First-principles data

CuAl5S8 (space group F-43m), (100) surface, ending in half a plane of Cu over 2 S, from the bulk band edges
functional: DFT (r2SCAN)
ionization potential: 5.45 eV